Computed values

Task: estimate the PBEsol result for Sn2 Ti5 Zr1 [I4/mmm, No. 139] (remark: doubtful: the cell and its end members may not have kept one structure).
Answer: energy of mixing ΔE_mix (reference states: Ti₃Sn and Zr₃Sn, both in space group Pm3̄m) 16.31 meV atom⁻¹

Task: estimate the LDA result for Sn1 Ti1 Zr2 [P4/mmm, No. 123] (remark: doubtful: the cell and its end members may not have kept one structure).
Answer: energy of mixing ΔE_mix (reference states: Ti₃Sn and Zr₃Sn, both in space group Pm3̄m) 14.24 meV atom⁻¹